We ran r2SCAN+rVV10 on Bi3PdBa in #31 and found that its absorption of a small sphere in water (400 to 700 nm) is 18 μm²/μm³ and its absorption of a small sphere in water (700 to 1350 nm) is 6.0 μm²/μm³. When full-Heusler SnHfCo2 is calculated with r2SCAN, the absorption of a small sphere in water (400 to 700 nm) is 7.6 μm²/μm³ and the absorption of a small sphere in water (700 to 1350 nm) is 2.8 μm²/μm³. When Na2ZnSn3 in Cm is calculated with r2SCAN, the absorption of a small sphere in water (400 to 700 nm) is 10 μm²/μm³ and the absorption of a small sphere in water (700 to 1350 nm) is 3.9 μm²/μm³. We ran r2SCAN+rVV10 on BiSn2Te in #141 and found that its absorption of a small sphere in water (400 to 700 nm) is 7.0 μm²/μm³ and its absorption of a small sphere in water (700 to 1350 nm) is 2.4 μm²/μm³. We ran r2SCAN on Pd2MgCaGe2 in #164 and found that its absorption of a small sphere in water (400 to 700 nm) is 33 μm²/μm³ and its absorption of a small sphere in water (700 to 1350 nm) is 3.6 μm²/μm³. When Bi3SnAg4Ba2 in #115 is calculated with r2SCAN+rVV10, the absorption of a small sphere in water (400 to 700 nm) is 16 μm²/μm³ and the absorption of a small sphere in water (700 to 1350 nm) is 9.9 μm²/μm³. We ran r2SCAN on AgPt2RhSc4 in #166 and found that its absorption of a small sphere in water (400 to 700 nm) is 28 μm²/μm³ and its absorption of a small sphere in water (700 to 1350 nm) is 6.2 μm²/μm³. We ran r2SCAN on Ga6InMg in #25 and found that its absorption of a small sphere in water (400 to 700 nm) is 5.5 μm²/μm³ and its absorption of a small sphere in water (700 to 1350 nm) is 1.6 μm²/μm³. When Mg6PtZn in I4/mmm is calculated with r2SCAN, the absorption of a small sphere in water (400 to 700 nm) is 9.9 μm²/μm³ and the absorption of a small sphere in water (700 to 1350 nm) is 2.3 μm²/μm³. We ran r2SCAN on In2Au4Ca3 in #12 and found that its absorption of a small sphere in water (400 to 700 nm) is 26 μm²/μm³ and its absorption of a small sphere in water (700 to 1350 nm) is 6.3 μm²/μm³. When Ir2NiBa in #166 is calculated with r2SCAN, the absorption of a small sphere in water (400 to 700 nm) is 13 μm²/μm³ and the absorption of a small sphere in water (700 to 1350 nm) is 2.7 μm²/μm³. We ran r2SCAN on Al4Rh2LaSr in #38 and found that its absorption of a small sphere in water (400 to 700 nm) is 21 μm²/μm³ and its absorption of a small sphere in water (700 to 1350 nm) is 6.8 μm²/μm³. When Ni4Cu2Zn3 in C2/m is calculated with r2SCAN, the absorption of a small sphere in water (400 to 700 nm) is 19 μm²/μm³ and the absorption of a small sphere in water (700 to 1350 nm) is 5.1 μm²/μm³. We ran r2SCAN on Y3SnS2 in P-3m1 and found that its absorption of a small sphere in water (400 to 700 nm) is 32 μm²/μm³ and its absorption of a small sphere in water (700 to 1350 nm) is 8.2 μm²/μm³. We ran r2SCAN on Zn6YCa2 in #191 and found that its absorption of a small sphere in water (400 to 700 nm) is 41 μm²/μm³ and its absorption of a small sphere in water (700 to 1350 nm) is 4.1 μm²/μm³. When AuPt5Si in #123 is calculated with r2SCAN, the absorption of a small sphere in water (400 to 700 nm) is 18 μm²/μm³ and the absorption of a small sphere in water (700 to 1350 nm) is 4.5 μm²/μm³. When Zn4Au5Mn in #123 is calculated with r2SCAN, the absorption of a small sphere in water (400 to 700 nm) is 19 μm²/μm³ and the absorption of a small sphere in water (700 to 1350 nm) is 1.6 μm²/μm³. When Ga4Au3MgSr2 in #115 is calculated with r2SCAN, the absorption of a small sphere in water (400 to 700 nm) is 26 μm²/μm³ and the absorption of a small sphere in water (700 to 1350 nm) is 6.0 μm²/μm³. When Sn4Ga2Ca3 in #12 is calculated with r2SCAN, the absorption of a small sphere in water (400 to 700 nm) is 12 μm²/μm³ and the absorption of a small sphere in water (700 to 1350 nm) is 6.3 μm²/μm³. We ran r2SCAN on ZnAuCaGe2 in #119 and found that its absorption of a small sphere in water (400 to 700 nm) is 11 μm²/μm³ and its absorption of a small sphere in water (700 to 1350 nm) is 8.3 μm²/μm³. When Cr4MoHf in #216 is calculated with r2SCAN, the absorption of a small sphere in water (400 to 700 nm) is 7.6 μm²/μm³ and the absorption of a small sphere in water (700 to 1350 nm) is 2.4 μm²/μm³. We ran r2SCAN on Pt2Cu3Zn4 in C2/m and found that its absorption of a small sphere in water (400 to 700 nm) is 26 μm²/μm³ and its absorption of a small sphere in water (700 to 1350 nm) is 2.6 μm²/μm³. We ran r2SCAN on Mn3C2 in #167 and found that its absorption of a small sphere in water (400 to 700 nm) is 13 μm²/μm³ and its absorption of a small sphere in water (700 to 1350 nm) is 4.3 μm²/μm³. When Ga2Au2ZrLa in #187 is calculated with r2SCAN, the absorption of a small sphere in water (400 to 700 nm) is 15 μm²/μm³ and the absorption of a small sphere in water (700 to 1350 nm) is 5.4 μm²/μm³. We ran r2SCAN+rVV10 on HgFrAs in #194 and found that its absorption of a small sphere in water (400 to 700 nm) is 9.7 μm²/μm³ and its absorption of a small sphere in water (700 to 1350 nm) is 3.6 μm²/μm³. We ran r2SCAN on Ga3Dy in #166 and found that its absorption of a small sphere in water (400 to 700 nm) is 10 μm²/μm³ and its absorption of a small sphere in water (700 to 1350 nm) is 3.0 μm²/μm³. When Rh4Zn2SnGe in P4/mmm is calculated with r2SCAN, the absorption of a small sphere in water (400 to 700 nm) is 17 μm²/μm³ and the absorption of a small sphere in water (700 to 1350 nm) is 6.5 μm²/μm³. When InCuTiMg in #99 is calculated with r2SCAN, the absorption of a small sphere in water (400 to 700 nm) is 10 μm²/μm³ and the absorption of a small sphere in water (700 to 1350 nm) is 5.2 μm²/μm³. We ran r2SCAN on AlZnIr2Ni2Ti2 in #115 and found that its absorption of a small sphere in water (400 to 700 nm) is 11 μm²/μm³ and its absorption of a small sphere in water (700 to 1350 nm) is 4.4 μm²/μm³. We ran r2SCAN on RhThH6 in #166 and found that its absorption of a small sphere in water (400 to 700 nm) is 9.4 μm²/μm³ and its absorption of a small sphere in water (700 to 1350 nm) is 19 μm²/μm³. We ran r2SCAN on NiCo5 in #189 and found that its absorption of a small sphere in water (400 to 700 nm) is 9.7 μm²/μm³ and its absorption of a small sphere in water (700 to 1350 nm) is 3.7 μm²/μm³. When Al2GaAgLa in #44 is calculated with r2SCAN, the absorption of a small sphere in water (400 to 700 nm) is 13 μm²/μm³ and the absorption of a small sphere in water (700 to 1350 nm) is 4.7 μm²/μm³.